Task: estimate the r2SCAN+rVV10 result for SrCrF4 in I4/mcm, #140.
Answer: rigidity modulus 30 GPa and Young's modulus of elasticity 79 GPa

Q: What does r²SCAN give for OsZn5 in P6_3/mmc, #194?
A: The rigidity modulus is 40 GPa and the Young's modulus of elasticity is 108 GPa.

Q: What does r2SCAN+rVV10 give for K2HgTe2 in Ibam, #72?
A: The rigidity modulus is 6.7 GPa and the Young's modulus of elasticity is 18 GPa.

Q: What does r2SCAN+rVV10 give for TlScS2 in P63/mmc?
A: The rigidity modulus is 33 GPa and the Young's modulus of elasticity is 84 GPa.